Calculated properties

crystal	symmetry	case	functional	remark	result
zinc-blende InP	-	substitutional Si impurity at the P site, total spin moment of 1 μB in the 0 charge state and 0 μB in the -1 charge state	HSE06 + one-dimensional multiphonon theory	from an extrapolated curve; near or past the s-wave limit, so it only shows fast capture; such values missed their lab check badly, and real capture can be far faster	direct multiphonon capture cross-section at 300 K (hole capture at charge -1) 6.5e-13 cm²; direct multiphonon capture cross-section at 150 K (hole capture at charge -1) 1.1e-12 cm²; direct multiphonon capture cross-section at 450 K (hole capture at charge -1) 4.5e-13 cm²; direct multiphonon capture coefficient at 300 K (hole capture at charge -1) 9.2e-06 cm³/s; activation energy of the capture cross-section near 300 K (hole capture at charge -1) -0.02 eV
Mo(110) with half a monolayer of O adsorbed at three-fold hollows in a (2×1) pattern	-	surface Mo atom (bonded to H, O and 10 Mo; 1.1 Å below the adsorbate-free surface's top heavy atom) beside the adsorbed product of the step NH3 → NH2* + H* (NH3 dissociates at a bond to H), at a coverage of 0.89/nm²	PBEsol ΔSCF on r²SCAN+rVV10 geometries	the product may have lower forms	core-level Mo 3d5/2 binding energy (from the Fermi level, calibrated to one measured line) 228.05 eV; core-level Mo 3d5/2 binding-energy shift (relative to the substrate's own line) 0.15 eV
Si-substituted HfO2 with the tetragonal P42/nmc structure and an Si cation fraction of 6.25%	-	coherent with the (111) plane of the polar phase at -1% biaxial strain, in its own most stable orientation, one SQS supercell (Hf30Si2O64)	HSE06 on r²SCAN+rVV10 geometries	the same calculation in r2SCAN+rVV10 missed its lab check; the tetragonal cell is distorted, and is tetragonal only on average	energy relative to the polar Pca21 film -37.6 meV per formula unit
polar orthorhombic (Pca21) HfO2 with Ca on 3.12% of the cation sites and compensating vacancies on 1.56% of the O sites	-	coherent with the (111) plane of the polar phase at +2% biaxial strain, in its own most stable orientation, one SQS supercell (Hf31CaO63)	PBEsol	not checked against measurements	shortest edge of the pseudocubic cell 5.064 Å; middle edge of the pseudocubic cell 5.091 Å; longest edge of the pseudocubic cell 5.278 Å
the first transition state in the aqueous cleavage of the Si-N bond of Si(OH)2F-NHSiH3 (a cluster model of silicon nitride) by OH⁻	-	3 further explicit waters, etchant at 1 mol/L, associative path; at this point: Si-O forms and 2 H transfers	B3LYP-D4/C-PCM	-	Si-N distance (bond to the leaving group) 1.722 Å; magnitude of the imaginary frequency 138 cm-1; Si-O distance (forming bond) 2.213 Å; angle between the forming bond and the bond to the leaving group 81 degrees
TiI4 adsorbed on silicon-terminated C54-TiSi2(111) after deposition of 8.8 at./nm² of silicon	-	cell cross-section 1.36 nm^2	RPBE//rev-vdW-DF2	the same calculation in rev-vdW-DF2 missed its lab check on clean surfaces	adsorption energy (negative if bound) 0.42 eV
gaseous ScEtCl2⁺	-	doublet, cation of: dichloro(ethyl)scandium	ωB97X-D3(BJ)	-	zero-point energy 1.758 eV
SiHI adsorbed on Cu(111)	-	-	r²SCAN+rVV10//rev-vdW-DF2	the same calculation in rev-vdW-DF2 missed its lab check	formation energy (against SiH4(g), HI(g) and H2(g)) -1.63 eV
surface reaction CH3C(O)NCH2_ads → CH3C(O)NCH_ads + H_ads on single-crystal Rh(111)	-	-	optB88-vdW//rev-vdW-DF2	the same calculation in rev-vdW-DF2 missed its lab check	activation barrier from the adsorbed reactant 0.83 eV; energy of the transition state relative to the gas-phase reactant -1.60 eV
SiF3CH3 adsorbate on Si-terminated RhSi(011) with the MnP structure (lattice axes b < a < c)	-	-	rev-vdW-DF2	this method missed its lab check	adsorption energy (negative if bound) -0.32 eV; formation energy (against CH4(g), SiH4(g), HF(g) and H2(g)) -4.19 eV
amorphous indium zinc oxide with an atomic In:Zn ratio of 1:1	-	O atom (bonded to 3 In and 1 Zn; 3.25 Å from the defect) at an O vacancy holding one H (charge +1; as H on metal; the missing O was bonded to 1 In and 3 Zn; nearest metals Zn at 1.7 Å, In at 2.2 Å, Zn at 2.4 Å, Zn at 2.5 Å and In at 3.3 Å)	r2SCAN	such values missed their lab check; a learned potential made the glass	quadrupole coupling C_Q of ¹⁷O -1.90 MHz; field-gradient asymmetry η 0.79
SiMe4 adsorbed on Ru(0001), with a quarter layer of O in hcp hollows (2×2)	-	associative (non-dissociative) adsorption at 0.99 nm⁻²	vdW-DF2	not checked against measurements	adsorption energy (negative if bound) -0.50 eV
H2O impurity (one molecule, intact or as two OH) in amorphous 1:1:4 In-Ga-Zn oxide	-	at a site beside a void where it rests at charge 0 as two hydroxyls, with O bonded to In at 2.12 Å, In at 2.23 Å, and O bonded to Zn at 1.97 Å, In at 2.20 Å, Zn at 2.43 Å, Fermi level at the conduction band minimum, against water vapour	r2SCAN	a learned potential made the glass; not checked against measurements, and a related check on crystals missed; without dispersion; one site in one model; includes a lasting rearrangement of the glass	formation energy (charge 0) -1.47 eV
AlH(CH3)(ads) on RhAl(110) with Al/Rh termination	-	-	r²SCAN+rVV10//rev-vdW-DF2	the same calculation in rev-vdW-DF2 missed its lab check; a bond is so stretched that an adsorbate may be little more than its pieces	formation energy (against Al(s) and CH4(g)) -1.55 eV
monoclinic ZrO2	P21/c	Ge on Zr's site next to a vacancy of O, charge +2, on the O site with 3 Zr at 2.05 to 2.16 Å, atom: O with 1 Ge at 1.85 Å and 3 Zr at 2.19 to 2.71 Å, 1.8 Å from the defect	r2SCAN	-	Bader charge of O (ground state) -1.35 e; change in the Bader charge of O (from the perfect crystal) 0.01 e
amorphous oxide with a metal composition of In:Ga:Zn = 10:1:1	-	O atom (bonded to 3 In; 2.87 Å from the defect) at an O vacancy holding one H (charge +1; as H on metal; the missing O was bonded to 3 In; nearest metals In at 1.8 Å, In at 2.2 Å, In at 2.3 Å, In at 3.2 Å and In at 3.6 Å)	r2SCAN	such values missed their lab check; a learned potential made the glass	quadrupole coupling C_Q of ¹⁷O 4.14 MHz; field-gradient asymmetry η 0.71
a single Ru adatom on two layers of pseudomorphic Ru on Ir(111)	-	-	r²SCAN+rVV10	the added element's arrangement is assumed	distance to the nearest Ru atom (at its lowest site) 2.37 Å; height above the clean surface's outermost atom (at its lowest site) 1.66 Å; Bader charge (at its lowest site) -0.08 e; magnitude of its Hirshfeld spin moment (at its lowest site) 0.00 μB; energy in the hcp hollow less that in the fcc hollow -0.505 eV
underdense amorphous InGaZnO4 of density 4.75 g/cm³	-	Ga atom (bonded to 5 O at 1.82 to 2.08 Å), sample 4, generated by quenching, no defect introduced	r²SCAN with semicore states	such values missed their lab check; a learned potential made the glass	quadrupole coupling C_Q of ⁷¹Ga -19.9 MHz
AuBe5	No. 216	at the r2SCAN equilibrium geometry	r²SCAN + Boltzmann transport with a constant mean free path	not checked against measurements	transverse orbital magnetoresistance Δρ/ρ (averaged over three axes, with field times mean free path at 100 T nm) 0.30 %; transverse orbital magnetoresistance Δρ/ρ (averaged over three axes, with field times mean free path at 1000 T nm) 17 %; longitudinal orbital magnetoresistance Δρ/ρ (averaged over three axes, with field times mean free path at 100 T nm) 0.28 %; longitudinal orbital magnetoresistance Δρ/ρ (averaged over three axes, with field times mean free path at 1000 T nm) 9.4 %
reaction 5/9 Al3Sc(s) + AlH(CH3)2(g) → 2/3 Al4C3(s) + 5/9 ScH2(s) + 53/18 H2(g)	-	-	optB88-vdW//rev-vdW-DF2	this method missed its lab check, putting depositions too far uphill	electronic reaction energy -1.01 eV; reaction free energy with each gas at 1 bar (200 °C) -2.03 eV; reaction free energy with each gas at 1 bar (300 °C) -2.14 eV; reaction free energy with each gas at 1 bar (400 °C) -2.25 eV
pristine Co(0001)	-	surface Co atom (bonded to 9 Co, and to Si of the adsorbate; 0.1 Å above the adsorbate-free surface's top heavy atom; one of 2 alike) beside reacted SiHMe3 (split into C3H9Si (on Co) and H (on Co)), at a coverage of 1.19/nm²	r²SCAN ΔSCF on r²SCAN+rVV10 geometries	its lab check passed, but had no case like this; its calibration, in a metal, may not carry over; other products may be lower; about the mean of a spin-split line	core-level Co 2p3/2 binding energy (from the Fermi level, calibrated to one measured line) 778.29 eV
clean (110) surface of RuAl	-	surface Al atom (bonded to 6 Ru and 4 Al, and to C of the adsorbate; level with the adsorbate-free surface's top heavy atom) beside intact adsorbed CH3, at a coverage of 1.00/nm²	PBEsol ΔSCF on r²SCAN+rVV10 geometries	its lab check passed, but had no case like this; its calibration, in a metal, may not carry over	core-level Al 2p3/2 binding energy (from the Fermi level, calibrated to one measured line) 72.17 eV
SiCH2CHCH2* on Si-terminated IrSi(011) (setting with b < a < c)	-	-	r²SCAN+rVV10//rev-vdW-DF2	the same calculation in rev-vdW-DF2 missed its lab check	formation energy (against CH4(g), SiH4(g) and H2(g)) 1.34 eV
hydrogenated amorphous silicon carbide (SiC:H) with 42% H (modelled as Si40C44H60)	-	reaction Si-H + H2 → Si-H + H2 of one molecule with one Si-H bond, at one 1.48 Å bond picked as typical, with the attacked Si bonded to H at 1.48, C at 1.84, C at 1.88 and C at 1.95 Å, and the leaving H to 1 Si	PBE0-D3(BJ) on r²SCAN+rVV10 geometries	not checked against measurements; the glass is a bond-switching model	energy of the molecule beside the bond before it reacts (relative to the free gas and the empty glass) 0.02 eV
2H-WSe2	No. 194	substitutional N impurity at the Se site neighboring a substitutional Ta impurity at the W site, 2H polytype, at the measured lattice, charge -1, Cs symmetry, local vibrational mode: the 2nd highest of 4	r2SCAN	-	share of the mode's kinetic energy (on the defect's N) 0.94; angle of the motion from the c axis (for the defect's N) 9 degrees
Ti2Cu	No. 139	at the r2SCAN equilibrium geometry	r²SCAN + Boltzmann transport with a constant mean free path	this method missed its lab check	apparent carrier density from the size of the mean Hall coefficient at 295 K 1.52 ×10²² cm⁻³; Hall mobility at 295 K per nm of mean free path 2.42 cm²/(V s)
polar o-phase (Pca21) Hf0.5Zr0.5O2 (101) film with 8 layers of metal ions and vacuum on both sides	-	alternating hafnium and zirconium planes, polar direction c, 1 by 2 cell of area 74 Å² in which the positive face gains 1 F⁻ and the negative face has 1 O replaced by F	r²SCAN on r²SCAN+rVV10 geometries	not checked against measurements	energy of the crystal that it was cut from relative to the bulk monoclinic (P21/c) phase 54.6 meV per cation; vacuum level at the polarization's positive face minus that at its negative face -0.55 eV
clean (100) surface of TiN	-	C atom (bonded to 2 H, C and Al, and to Ti of the surface) of intact adsorbed AlEt3, at a coverage of 0.86/nm²	r²SCAN ΔSCF on r²SCAN+rVV10 geometries	not checked against measurements	initial-state part of the C 1s shift (relative to C bonded to 2 H, C and Al in gaseous AlEt3, after adding the adsorbate-free surface's work function) 0.14 eV
gaseous SiOF2	-	name: difluorooxosilicon	B2GP-PLYP-D3(BJ)//ωB97X-D3(BJ)	not checked against measurements	vertical electron affinity 0.47 eV; adiabatic electron affinity 1.52 eV; anion vertical detachment energy 2.76 eV
baddeleyite-type HfO2	-	substitutional N impurity at the O site neighboring interstitial H, oxygen site having 3 hafnium neighbours, mean distance 2.08 Å, excess of spin-up over spin-down worth 1 μB at charge +3 and 0 μB at charge +2, charge +3 relaxed to a metastable form	r2SCAN	it has rearranged away from the named sites; one charge is never the lowest (negative U); the pair isn't bound at some charges; one charge would lose its carrier to a band; the host also self-traps holes; such energies were too low in their lab check	vertical photoionization energy (hole release from charge +3) 1.13 eV
free-standing (01-11) film of 6 cation layers cut from hexagonal (P-3m1) La2O3	-	ε∥ = -2% (biaxial), both faces clean, (hkl) in the 3.9 × 3.9 × 6.1 Å setting	one-shot HSE06 on r²SCAN+rVV10 orbitals and geometries	not checked against measurements; the k-mesh can miss a band edge	electron affinity (from the bulk band edge, mean of both faces) 0.71 eV
amorphous oxide with a metal composition of In:Ga:Zn = 2:2:1	-	Ga atom (bonded to 5 O; 2.70 Å from the defect) at interstitial H (charge -1; as a hydroxyl; nearest metals Ga at 2.3 Å, In at 2.6 Å, In at 2.7 Å, Ga at 2.7 Å and In at 2.9 Å)	HSE06 on r²SCAN geometries	such values missed their lab check; a learned potential made the glass; the structure isn't a minimum in HSE06; metals trap two of the electrons, and in HSE06 such forms are almost never as stable as charge +1	quadrupole coupling C_Q of ⁷¹Ga 13.4 MHz